| Formula | Symmetry | Case | Functional | Remark | Magnesium-25 quadrupole coupling constant eQV_zz/h [MHz] | N↑ − N↓ in the atom's Voronoi cell [electrons] |
|---|---|---|---|---|---|---|
| monoclinic zirconium(IV) oxide | P21/c, #14 | magnesium–hydrogen complex (Mg(Zr)–H(i)), charge 0, spin 1/2, about C1 symmetry, nucleus: Mg with 6 O at 2.05 to 2.35 Å and 1 H at 2.12 Å, part of the defect, 2.56 Å from the atom with the most spin | r²SCAN on HSE06 geometries | this charge is never the stable one | -4.89 | 0.001 |
| h-BN | P63/mmc | Mg on B's site, at the measured lattice, charge +1, spin 1, about C3v symmetry, nucleus: Mg with 4 N at 1.99 to 2.11 Å, part of the defect, 1.99 Å from the atom with the most spin | r²SCAN on HSE06 geometries | - | -11.5 | -0.002 |
| magnesium monoxide | Fm-3m, #225 | nitrogen–sodium complex (N(O)–Na(Mg)), charge +3, spin 1/2, about C1 symmetry, nucleus: Mg with 5 O at 1.87 to 2.47 Å and 1 N at 1.96 Å, 1.96 Å from the atom with the most spin | DD-PBE0 on HSE06 geometries | - | 14.0 | 0.022 |
| monoclinic HfO2 | P21/c | Mg on Hf's site next to W on Hf's site, charge -2, spin 1, about C1 symmetry, nucleus: Mg with 6 O at 2.03 to 2.25 Å, part of the defect, 3.16 Å from the atom with the most spin | PBEsol on HSE06 geometries | - | 3.57 | 0.002 |